The (110) surface of MgPtAs (F-43m) (12.8 Å film) was studied in vdW-DF3-opt2 (remark: doubtful: it includes the strain energy of another functional's geometry), where its surface energy equals 1.02 J/m2.
Within DFT (r2SCAN), HfTi5N5 (C2/m, no. 12) is found to have an energy of formation of -1.81 eV/atom.